Simulation summary

At the r²SCAN level, fcc Cu(110) with one adsorbed H atom per cell (108 Å² surface cell) shows a mean Cu-H bond length at the interface with the substrate, added-atom bonds only of 1.63 Å.